The complex formed by a N-site vacancy and Mg substituting for Ga in wurtzite GaN (P63mc, no. 186) (net spin 1 μB at charge +1 and 0 μB at charge 0) was studied in HISS + one-dimensional multiphonon theory with HSE06 coupling (remark: one charge is never the lowest (negative U); from an extrapolated curve; such values missed their lab check badly, and real capture can be far faster), where its hole trapping cross-section at 300 K, direct multiphonon mechanism, trap charge 0 before capture equals 2.7e-15 cm².

Within r2SCAN + one-dimensional multiphonon theory with HSE06 coupling, interstitial H in zinc-blende ZnS (F-43m) (net spin 0 μB at charge +1 and 1 μB at charge 0) (remark: a lower electronic state was found; one charge is never the lowest (negative U); one vibration describes it poorly; such values missed their lab check badly, and real capture can be far faster) is found to have a hole trapping cross-section at 300 K, direct multiphonon mechanism, trap charge 0 before capture of 2.3e-18 cm².

Within DD-r2SCAN + one-dimensional multiphonon theory with HSE06 coupling, Cd substituting for Zr in monoclinic ZrO2 (net spin 1 μB at charge -1 and 0 μB at charge -2) (remark: one charge is never the lowest (negative U); the carrier changes its orbital on the way; the host also self-traps holes; from an extrapolated curve; near or past the s-wave limit, so it only shows fast capture; such values missed their lab check badly, and real capture can be far faster) is found to have a hole trapping cross-section at 300 K, direct multiphonon mechanism, trap charge -2 before capture of 4.6e-14 cm².

Within HISS + one-dimensional multiphonon theory with HSE06 coupling, Ga substituting for Mg in rock-salt MgO (net spin 1 μB at charge 0 and 0 μB at charge -1) (remark: one charge is never the lowest (negative U); near or past the s-wave limit, so it only shows fast capture; such values missed their lab check badly, and real capture can be far faster) is found to have a direct MPE electron capture cross section at 300 K (initial charge 0) of 2.2e-13 cm².

Al substituting for Ti in rutile TiO2 (P42/mnm, no. 136) (net spin 2 μB at charge +1 and 1 μB at charge 0) was studied in DD-r2SCAN + one-dimensional multiphonon theory with HSE06 coupling (remark: the carrier changes its orbital on the way; depends on the cell's size; the host also self-traps holes; from an extrapolated curve; such values missed their lab check badly, and real capture can be far faster), where its hole trapping cross-section at 300 K, direct multiphonon mechanism, trap charge 0 before capture equals 3e-16 cm².

Within r2SCAN + one-dimensional multiphonon theory with HSE06 coupling, the complex formed by an interstitial Fe atom and a substitutional B atom in diamond cubic Si (net spin 4 μB at charge +1 and 3 μB at charge 0) (remark: one charge would lose its carrier to a band; from an extrapolated curve; such values missed their lab check badly, and real capture can be far faster) is found to have a hole trapping cross-section at 300 K, direct multiphonon mechanism, trap charge 0 before capture of 3.2e-18 cm².

The complex formed by an O-site vacancy and Cu substituting for Zn in zincite (ZnO) (net spin 1 μB at charge +2 and 0 μB at charge +1) was studied in HSE06 + one-dimensional multiphonon theory (remark: from an extrapolated curve; such values missed their lab check badly, and real capture can be far faster), where its hole trapping cross-section at 300 K, direct multiphonon mechanism, trap charge +1 before capture equals 1.8e-20 cm², its hole trapping cross-section at 150 K, direct multiphonon mechanism, trap charge +1 before capture equals 6.4e-22 cm², its hole trapping cross-section at 450 K, direct multiphonon mechanism, trap charge +1 before capture equals 1.2e-19 cm², its hole capture coefficient C_p at 300 K by direct multiphonon capture, initial charge state +1 equals 1.6e-13 cm³/s and its thermal activation energy of σ_p near 300 K, hole capture by the defect in charge state +1 equals 0.12 eV.

C on O's site next to a vacancy of O in monoclinic HfO2 (P21/c) (on the O site with 4 Hf neighbours at a mean 2.20 Å and the O site with 4 Hf neighbours at a mean 2.20 Å, net spin 1 μB at charge -1 and 0 μB at charge -2, in a metastable form at charge -1) was studied in HSE06 + one-dimensional multiphonon theory (remark: such values missed their lab check badly, and real capture can be far faster), where its direct MPE electron capture cross section at 300 K (initial charge -1) equals 2.7e-17 cm², its direct MPE electron capture cross section at 150 K (initial charge -1) equals 4.4e-18 cm², its direct MPE electron capture cross section at 450 K (initial charge -1) equals 6.9e-17 cm², its electron trapping coefficient at 300 K via direct multiphonon emission, trap charge state -1 prior to capture equals 2.5e-10 cm³/s and its E_σ for electron capture near 300 K, initial charge state q = -1 equals 0.06 eV.

Fe substituting for Sn in rutile SnO2 (net spin 3 μB at charge +1 and 4 μB at charge 0) was studied in HSE06 + one-dimensional multiphonon theory (remark: a lower electronic state was found; other routes probably dominate; such values missed their lab check badly, and real capture can be far faster), where its hole trapping cross-section at 300 K, direct multiphonon mechanism, trap charge 0 before capture equals 1.1e-17 cm², its hole trapping cross-section at 150 K, direct multiphonon mechanism, trap charge 0 before capture equals 1.6e-17 cm², its hole trapping cross-section at 450 K, direct multiphonon mechanism, trap charge 0 before capture equals 7.9e-18 cm², its hole capture coefficient C_p at 300 K by direct multiphonon capture, initial charge state 0 equals 1e-10 cm³/s and its thermal activation energy of σ_p near 300 K, hole capture by the defect in charge state 0 equals -0.02 eV.

C on O's site next to a vacancy of O in α-Al2O3 (R-3c) (net spin 1 μB at charge -1 and 0 μB at charge -2, in a metastable form at charge -2) was studied in DD-r2SCAN + one-dimensional multiphonon theory with HSE06 coupling (remark: such values missed their lab check badly, and real capture can be far faster), where its direct MPE electron capture cross section at 300 K (initial charge -1) equals 6.3e-22 cm².

The complex formed by an interstitial F atom and Hf substituting for In in InGaZnO4 (P2/m, no. 10) (with its cations ordered, on the In site with 6 O neighbours at a mean 2.19 Å, net spin 1 μB at charge +1 and 0 μB at charge 0, in a metastable form at charge 0) was studied in DD-r2SCAN + one-dimensional multiphonon theory with HSE06 coupling (remark: other routes probably dominate; such values missed their lab check badly, and real capture can be far faster), where its direct MPE electron capture cross section at 300 K (initial charge +1) equals 2.3e-16 cm².

Within r2SCAN + one-dimensional multiphonon theory with HSE06 coupling, Tc substituting for Si in beta-Si3N4 (P63/m, no. 176) (net spin 1 μB at charge -2 and 0 μB at charge -3, in a metastable form at charge -2) (remark: one charge is never the lowest (negative U); from an extrapolated curve; other routes probably dominate; such values missed their lab check badly, and real capture can be far faster) is found to have a hole trapping cross-section at 300 K, direct multiphonon mechanism, trap charge -3 before capture of 1.3e-22 cm².

Within DD-r2SCAN + one-dimensional multiphonon theory with HSE06 coupling, Ti substituting for La in hexagonal La2O3 (net spin 0 μB at charge -1 and 1 μB at charge -2) (remark: the spin is unsure; a lower electronic state was found; such values missed their lab check badly, and real capture can be far faster) is found to have a direct MPE electron capture cross section at 300 K (initial charge -1) of 6.6e-17 cm².

Within DD-r2SCAN + one-dimensional multiphonon theory with HSE06 coupling, the complex formed by an Al-site vacancy and Mg substituting for Al in wurtzite AlN (P63mc, no. 186) (net spin 2 μB at charge +2 and 1 μB at charge +1, in a metastable form at charge +1) (remark: the same atoms are lower as another defect; one charge is never the lowest (negative U); from an extrapolated curve; such values missed their lab check badly, and real capture can be far faster) is found to have a hole trapping cross-section at 300 K, direct multiphonon mechanism, trap charge +1 before capture of 1.4e-18 cm².

The complex formed by Cl substituting for C and a C antisite on the Si site in 4H-SiC (on the hexagonal site of C and the quasi-cubic site of Si, net spin 0 μB at charge +1 and 1 μB at charge 0) was studied in r2SCAN + one-dimensional multiphonon theory with HSE06 coupling (remark: depends on the cell's size; from an extrapolated curve; near or past the s-wave limit, so it only shows fast capture; such values missed their lab check badly, and real capture can be far faster), where its direct MPE electron capture cross section at 300 K (initial charge +1) equals 3.7e-13 cm².

F on O's site next to interstitial H in α-quartz SiO2 (P3221) (net spin 1 μB at charge +1 and 0 μB at charge 0) was studied in HSE06 + one-dimensional multiphonon theory (remark: one charge is never the lowest (negative U); one vibration describes it poorly; other routes probably dominate; such values missed their lab check badly, and real capture can be far faster), where its direct MPE electron capture cross section at 300 K (initial charge +1) equals 2.3e-23 cm², its direct MPE electron capture cross section at 150 K (initial charge +1) equals 1.3e-23 cm², its direct MPE electron capture cross section at 450 K (initial charge +1) equals 7.9e-23 cm², its electron trapping coefficient at 300 K via direct multiphonon emission, trap charge state +1 prior to capture equals 3.9e-16 cm³/s and its E_σ for electron capture near 300 K, initial charge state q = +1 equals 0.05 eV.

C substituting for B in cubic BN (net spin 1 μB at charge 0 and 0 μB at charge -1) was studied in DD-r2SCAN + one-dimensional multiphonon theory with HSE06 coupling (remark: one charge is never the lowest (negative U); from an extrapolated curve; other routes probably dominate; such values missed their lab check badly, and real capture can be far faster), where its hole trapping cross-section at 300 K, direct multiphonon mechanism, trap charge -1 before capture equals 3.9e-18 cm².

Within r2SCAN + one-dimensional multiphonon theory with HSE06 coupling, Se on O's site in β-Ga2O3 (C2/m) (on the O site with 4 Ga neighbours at a mean 2.01 Å, net spin 0 μB at charge +4 and 1 μB at charge +3, in a metastable form at charge +3) (remark: it has rearranged away from the named sites; one charge is never the lowest (negative U); an unsure charge correction; from an extrapolated curve; other routes probably dominate; such values missed their lab check badly, and real capture can be far faster) is found to have a direct MPE electron capture cross section at 300 K (initial charge +4) of 1.8e-16 cm².

Within HSE06 + one-dimensional multiphonon theory, a vacancy of S in 2H-MoS2 (P63/mmc) (net spin 0 μB at charge 0 and 1 μB at charge -1) (remark: may be a broken-symmetry spin state; from an extrapolated curve; other routes probably dominate; such values missed their lab check badly, and real capture can be far faster) is found to have a direct MPE electron capture cross section at 300 K (initial charge 0) of 1.5e-22 cm², a direct MPE electron capture cross section at 450 K (initial charge 0) of 4.9e-21 cm², an electron trapping coefficient at 300 K via direct multiphonon emission, trap charge state 0 prior to capture of 1.3e-15 cm³/s and an E_σ for electron capture near 300 K, initial charge state q = 0 of 0.22 eV.

Within r2SCAN + one-dimensional multiphonon theory with HSE06 coupling, Ge substituting for Cd in zinc-blende CdTe (F-43m, no. 216) (net spin 0 μB at charge +2 and 1 μB at charge +1) (remark: from an extrapolated curve; other routes probably dominate; such values missed their lab check badly, and real capture can be far faster) is found to have a direct MPE electron capture cross section at 300 K (initial charge +2) of 1.1e-16 cm².

Zn substituting for Ge in rutile GeO2 (net spin 3 μB at charge +1 and 2 μB at charge 0) was studied in DD-r2SCAN + one-dimensional multiphonon theory with HSE06 coupling (remark: other routes probably dominate; such values missed their lab check badly, and real capture can be far faster), where its hole trapping cross-section at 300 K, direct multiphonon mechanism, trap charge 0 before capture equals 3.1e-21 cm².

Y substituting for Zr in zircon (ZrSiO4) (net spin 1 μB at charge 0 and 0 μB at charge -1) was studied in DD-r2SCAN + one-dimensional multiphonon theory with HSE06 coupling (remark: the carrier changes its orbital on the way; from an extrapolated curve; other routes probably dominate; near or past the s-wave limit, so it only shows fast capture; such values missed their lab check badly, and real capture can be far faster), where its hole trapping cross-section at 300 K, direct multiphonon mechanism, trap charge -1 before capture equals 2.5e-13 cm².

The complex formed by an interstitial H atom and Y substituting for Zr in ordered Hf0.5Zr0.5O2 (Pc, no. 7) (net spin 0 μB at charge 0 and 1 μB at charge -1) was studied in HSE06 + one-dimensional multiphonon theory (remark: one charge is never the lowest (negative U); from an extrapolated curve; such values missed their lab check badly, and real capture can be far faster), where its direct MPE electron capture cross section at 300 K (initial charge 0) equals 1.2e-16 cm², its direct MPE electron capture cross section at 150 K (initial charge 0) equals 1.7e-17 cm², its direct MPE electron capture cross section at 450 K (initial charge 0) equals 3.7e-16 cm², its electron trapping coefficient at 300 K via direct multiphonon emission, trap charge state 0 prior to capture equals 1e-09 cm³/s and its E_σ for electron capture near 300 K, initial charge state q = 0 equals 0.08 eV.

Within DD-r2SCAN + one-dimensional multiphonon theory with HSE06 coupling, C on Si's site next to interstitial H in zinc-blende SiGe (F-43m) (an ordered alloy, net spin 0 μB at charge +1 and 1 μB at charge 0) (remark: the same atoms are lower as another defect; such values missed their lab check badly, and real capture can be far faster) is found to have a hole trapping cross-section at 300 K, direct multiphonon mechanism, trap charge 0 before capture of 3.1e-15 cm².

Within DD-r2SCAN + one-dimensional multiphonon theory with HSE06 coupling, a Ga-site vacancy in zinc-blende GaSb (F-43m, no. 216) (net spin 1 μB at charge -2 and 0 μB at charge -3) (remark: depends on the cell's size; from an extrapolated curve; other routes probably dominate; such values missed their lab check badly, and real capture can be far faster) is found to have a hole trapping cross-section at 300 K, direct multiphonon mechanism, trap charge -3 before capture of 1.1e-23 cm².

Ta on Ga's site in zinc-blende GaAs (F-43m) (net spin 1 μB at charge +1 and 2 μB at charge 0) was studied in DD-r2SCAN + one-dimensional multiphonon theory with HSE06 coupling (remark: from an extrapolated curve; other routes probably dominate; such values missed their lab check badly, and real capture can be far faster), where its hole trapping cross-section at 300 K, direct multiphonon mechanism, trap charge 0 before capture equals 1.1e-22 cm².

Ni on B's site in cubic BAs (F-43m) (net spin 3 μB at charge 0 and 2 μB at charge -1) was studied in DD-r2SCAN + one-dimensional multiphonon theory with HSE06 coupling (remark: the carrier changes its orbital on the way; from an extrapolated curve; other routes probably dominate; such values missed their lab check badly, and real capture can be far faster), where its hole trapping cross-section at 300 K, direct multiphonon mechanism, trap charge -1 before capture equals 7.7e-20 cm².